First-principles data

HSE06 predicts that K2ZrTeO6 (Fm-3m) has a calculated band-gap energy of 4.15 eV.